DFT results

* Ge4La2PdRh (Amm2): GGA-PBEsol θD from elastic constants 286.2 K
* Mg3Pb4S3Se4 (R3m): MACE-MPA-0 (machine-learned potential) arithmetic mean of the Voigt and Reuss shear moduli 24.27 GPa, E_VRH 63.13 GPa, c11 75.44 GPa, c12 37.89 GPa, c13 39.64 GPa, c33 92.54 GPa
* NiRu2 (001) (Cmcm), film thickness 4.2 Å: r²SCAN mean nearest-neighbour (NN) spacing 2.504 Å, height difference between the highest and lowest nuclei in the film 2.080 Å, separation of the closest pair of atoms 2.501 Å
* InAlGa3Sb5 (Cm): GGA-PBEsol lowest photon energy hν with α ≥ 10 μm⁻¹ 1.370 eV, reflectivity at 589 nm 43.99 %, index of refraction n for 589 nm light 4.132, index of refraction n for 193 nm light 0.685, optical extinction coefficient at a wavelength of 193 nm 2.137
* L12 Fe3Ni: r²SCAN density of states within about 0.2 eV of the Fermi energy 0.958 states/eV per atom, Fermi-surface average of vF 3.054 10⁵ m/s, near-EF spin polarization -74.20 %, largest atomic spin magnetic moment 2.719 μ_B
* Be2Hf (P6/mmm), Nb substituting for Hf, 1 in 12: PET-MAD-S 1.6 (machine-learned potential) substitution energy E_sub -0.05 eV
* V2Mo2Ge3Si5 (Amm2), W substituting for V (next to 3 Ge and 7 Si), 1 in 6: LDA density of states within about 0.4 eV of the Fermi energy 0.335 states/eV per atom
* FeCoAl2 (Pmma), Ga substituting for Al (next to 2 Co and 6 Fe), 1 in 16: r²SCAN (remark: doubtful: the cells may be in different spin or electronic states, so their differences needn't come from the stated change) density of states within about 0.4 eV of the Fermi energy 0.472 states/eV per atom, near-EF spin polarization -25.71 %, total magnetic moment per cell 6.788 μ_B, largest atomic spin magnetic moment 1.890 μ_B
* Sc2Se3 (C2/m), iodine on the selenium site (site 1 of 2), 1/18 substitution: PET-OMAD-S (machine-learned potential) substitution energy E_sub 0.56 eV
* GeIrSr2 (Amm2): HSE computed electronic band gap 0.00 eV
* Al5Ti6W (Cmmm): EAM (force field) (remark: doubtful: it relaxed to a cell whose proportions differ from the given one's by over 8%) volume per atom 17.6 Å^3/atom
* AlAuTa2 (110) (P4mm), film thickness 8.0 Å: GGA-PBEsol workfunction 4.60 eV
* LaSiZn (I-4m2), neutral lanthanum vacancy (next to 8 Si and 4 Zn), 30-atom cell, chemical potentials of the pure elements: HSE (remark: doubtful: it includes the strain energy of another functional's geometry) formation energy E_f 4.56 eV
* CV2 (P-3m1): r2SCAN+SOC density of states within about 0.4 eV of the Fermi energy 0.530 states/eV per atom
* Co4FeNi2 (Cm): r²SCAN volume per atom 10.8 Å^3/atom
* C4TaTi4V3 (R3m), zirconium on the titanium site (site 2 of 2), 1/8 substitution: GGA-PBEsol substitution energy E_sub 0.34 eV
* BaLaNO (11-20) (R3m), film thickness 9.4 Å: HSE computed electronic band gap 1.55 eV
* N7Nb4Zr3 (Cm), neutral nitrogen vacancy (site 7 of 7), calculated in a cell of 42 atoms: HSE density of states within about 0.4 eV of the Fermi energy 0.233 states/eV per atom
* Br3NiRb (11-20) (P63/mmc), film thickness 10.9 Å: HSE (remark: not the ground state) computed electronic band gap 2.94 eV
* C2LiO6Sc (R-3), boron on the carbon site, 1/8 substitution: HSE computed maximum bandgap in the neighbourhood of the Fermi energy 4.630 eV, computed ε(lowest unoccupied) − ε(highest occupied) 1.334 eV, total magnetic moment per cell 1 μ_B, largest atomic spin magnetic moment 0.242 μ_B
* W5Mo7 (P2/m), neutral W vacancy (site 3 of 4), 24-atom cell, W-rich: r²SCAN formation energy E_f 3.36 eV
* Zr3RhCo2Ga3 (P-62m): r²SCAN volume per atom 15.9 Å^3/atom
* FeNiB (Ima2): PET-OMat-S (machine-learned potential) θD from elastic constants 562.3 K
* ScZrNi2 (Fm-3m), (110) surface, 4.5 Å film: optB86b-vdW density of states within about 0.2 eV of the Fermi energy 0.926 states/eV per atom